Computed values

* monoclinic molybdenum platinum telluride (MoPt$_{3}$Te$_{8}$) (space group #12): LDA (remark: doubtful: it includes the strain energy of another functional's geometry) formation energy per atom -0.2 eV/atom
* trigonal gallium zinc oxide (Ga$_{2}$Zn$_{2}$O$_{5}$) (space group #164): RPA@r²SCAN (remark: doubtful: it includes the strain energy of another functional's geometry) formation energy per atom -1.8 eV/atom
* tetragonal manganese phosphide (Mn$_{2}$P) (space group #140): r²SCAN formation energy per atom 0.0 eV/atom
* tetragonal Zr$_{3}$ZnIn$_{2}$ intermetallic (space group #123): HSE06 (remark: doubtful: it includes the strain energy of another functional's geometry) formation energy per atom -0.3 eV/atom
* Cu4Ga4SeSTe6 (space group Pm, No. 6): PET-MAD-S 1.6 (machine-learned potential) formation energy per atom -0.1 eV/atom
* rhombohedral AlAsGa$_{3}$Sb$_{3}$ (space group #160): LDA (remark: doubtful: it includes the strain energy of another functional's geometry) formation energy per atom -0.2 eV/atom
* rhombohedral C$_{3}$Ge$_{5}$Si$_{7}$Sn (space group #160): GGA-PBEsol formation energy per atom 0.3 eV/atom
* tetragonal ErCr$_{2}$Ga$_{2}$ intermetallic (space group #139): MACE-MPA-0 (machine-learned potential) formation energy per atom -0.1 eV/atom